DFT results

Ruddlesden-Popper Ba₂ZrO₄ (-4.5% biaxial strain in the (001) plane) was studied in DFT (PBEsol), where its static dielectric constant κ equals 39.

Within DFT (PBEsol), TaNiSi (F4̄3m, no. 216) (+1% biaxial strain in the (001) plane) is found to have a mean density of states in a window of roughly ±0.2 eV centred on EF of 0.743 states/eV per atom, an average Fermi velocity of 3.799 10⁵ m/s, a Drude ħω_p (rms average over x, y and z) of 4.685 eV, an intraband plasma frequency ωp (E ∥ ab) of 4.653 eV, a ħω_p,c of 4.750 eV and a directionally averaged resistivity–mean free path product of 9.248 10⁻¹⁶ Ω m².